compound; space group; case; theory; remark; binding energy to the dislocation (positive = attractive) for a mid-gap Fermi level, charge state -1 at the core and +1 in the bulk [eV]
Si; Fd-3m, no. 227; F interstitial at the 30° Shockley partial dislocation, Burgers vector 1/6⟨112⟩, line along ⟨110⟩, glide plane (111), core structure: glide set, with its core atoms paired along the line, one defect per 15.4 Å of line; dielectric-dependent r2SCAN hybrid on r2SCAN geometries; the same calculation in r2SCAN missed its lab check; 0.93